DFT results

Task: estimate the r²SCAN result for AuCaPtY in Amm2.
Answer: perceptual lightness L* 72, CIE a* -1, colour coordinate b* -3 and C* (CIELAB color) 4

Q: What does r²SCAN give for Cu3RhY4 in Pmm2?
A: The perceptual lightness L* is 78, the CIE a* is 2, the colour coordinate b* is 5 and the C* (CIELAB color) is 6.

Task: estimate the r2SCAN+rVV10 result for SeTe2 in P6_3/mmc.
Answer: perceptual lightness L* 92, CIE a* 0.00, colour coordinate b* 2 and C* (CIELAB color) 2

Q: What does r²SCAN give for ReV4 in R-3m?
A: The perceptual lightness L* is 79, the CIE a* is 0.00, the colour coordinate b* is 1 and the C* (CIELAB color) is 1.

Q: What does r²SCAN give for Au3GaGe4Sr2 in P-4m2?
A: The perceptual lightness L* is 78, the CIE a* is -3, the colour coordinate b* is 5 and the C* (CIELAB color) is 6.

Task: estimate the r²SCAN result for CCa2InIr in P4/mmm.
Answer: perceptual lightness L* 78, CIE a* 0.00, colour coordinate b* -1 and C* (CIELAB color) 1

Task: estimate the r²SCAN result for AlCu5Zr2 in Pbam.
Answer: perceptual lightness L* 79, CIE a* 1, colour coordinate b* 5 and C* (CIELAB color) 6

Task: estimate the r²SCAN result for Sr2Cu5Al5 in Amm2.
Answer: perceptual lightness L* 82, CIE a* -1, colour coordinate b* 3 and C* (CIELAB color) 3

Q: What does r²SCAN give for IrPtZnGa in F-43m?
A: The perceptual lightness L* is 76, the CIE a* is 1, the colour coordinate b* is 2 and the C* (CIELAB color) is 2.

Q: What does r²SCAN give for ScMnCu4Ga2 in P4/mmm?
A: The perceptual lightness L* is 75, the CIE a* is 4, the colour coordinate b* is 7 and the C* (CIELAB color) is 9.

Q: What does r²SCAN give for Pd2ScTi in Fm-3m?
A: The perceptual lightness L* is 71, the CIE a* is 23, the colour coordinate b* is 21 and the C* (CIELAB color) is 32.

Q: What does r2SCAN+rVV10 give for AgBr6Ir in C2/m?
A: The perceptual lightness L* is 40, the CIE a* is -3, the colour coordinate b* is -8 and the C* (CIELAB color) is 8.

Q: What does r²SCAN give for Pd5As in C2/m?
A: The perceptual lightness L* is 82, the CIE a* is 0.00, the colour coordinate b* is 5 and the C* (CIELAB color) is 5.

Task: estimate the r²SCAN result for GeSn3Sr2Zn4 in P-4m2.
Answer: perceptual lightness L* 79, CIE a* -3, colour coordinate b* 0.00 and C* (CIELAB color) 3

Task: estimate the r²SCAN result for Cr3Nb4Ru in Pmmm.
Answer: perceptual lightness L* 82, CIE a* -2, colour coordinate b* 0.00 and C* (CIELAB color) 2

Q: What does r²SCAN give for Ni4PdAl5 in P4/mmm?
A: The perceptual lightness L* is 64, the CIE a* is 4, the colour coordinate b* is -14 and the C* (CIELAB color) is 15.

Q: What does r²SCAN give for GaSeZr in I4/mmm?
A: The perceptual lightness L* is 72, the CIE a* is 1, the colour coordinate b* is 2 and the C* (CIELAB color) is 3.

Task: estimate the r²SCAN result for Al16Hf6Pt7 in Fm-3m.
Answer: perceptual lightness L* 73, CIE a* 2, colour coordinate b* -7 and C* (CIELAB color) 7

Q: What does r²SCAN give for LaMgPd2 in Pmmn?
A: The perceptual lightness L* is 76, the CIE a* is 9, the colour coordinate b* is 7 and the C* (CIELAB color) is 12.

Q: What does r²SCAN give for AgCu2Pd in Cmmm?
A: The perceptual lightness L* is 84, the CIE a* is 1, the colour coordinate b* is 6 and the C* (CIELAB color) is 6.

Task: estimate the r²SCAN result for Ba2Pt in P42/mnm.
Answer: perceptual lightness L* 72, CIE a* 2, colour coordinate b* 35 and C* (CIELAB color) 35

Task: estimate the r²SCAN result for MoNb2Sn in P4_2/mmc.
Answer: perceptual lightness L* 80, CIE a* 0.00, colour coordinate b* -2 and C* (CIELAB color) 2

Q: What does r²SCAN give for Ga2PdPt2ZnZr3 in Amm2?
A: The perceptual lightness L* is 79, the CIE a* is 0.00, the colour coordinate b* is 3 and the C* (CIELAB color) is 3.

Task: estimate the r2SCAN+rVV10 result for CoNiTe4 in P2/m.
Answer: perceptual lightness L* 81, CIE a* 1, colour coordinate b* 5 and C* (CIELAB color) 5

Task: estimate the r²SCAN result for Ga3RuSn2Y3 in P-62m.
Answer: perceptual lightness L* 76, CIE a* -1, colour coordinate b* -6 and C* (CIELAB color) 6

Q: What does r²SCAN give for Ag8GaZn2 in C2/m?
A: The perceptual lightness L* is 91, the CIE a* is 2, the colour coordinate b* is 7 and the C* (CIELAB color) is 7.

Task: estimate the r²SCAN result for GeS3Y4 in I4/mmm.
Answer: perceptual lightness L* 60, CIE a* -5, colour coordinate b* 0.00 and C* (CIELAB color) 5

Task: estimate the r²SCAN result for Pd8CuIn2 in C2/m.
Answer: perceptual lightness L* 81, CIE a* 1, colour coordinate b* 4 and C* (CIELAB color) 4

Task: estimate the r²SCAN result for AuNi2Pd3 in P4/mmm.
Answer: perceptual lightness L* 85, CIE a* -1, colour coordinate b* 5 and C* (CIELAB color) 5

Q: What does r²SCAN give for AuGeS in Pmn2_1?
A: The perceptual lightness L* is 72, the CIE a* is 1, the colour coordinate b* is -4 and the C* (CIELAB color) is 4.

Q: What does r²SCAN give for La2YRh4Sn3 in P-4m2?
A: The perceptual lightness L* is 76, the CIE a* is -1, the colour coordinate b* is -1 and the C* (CIELAB color) is 2.

Q: What does r²SCAN give for Mg2RuY in Cmcm?
A: The perceptual lightness L* is 79, the CIE a* is 0.00, the colour coordinate b* is 0.00 and the C* (CIELAB color) is 0.00.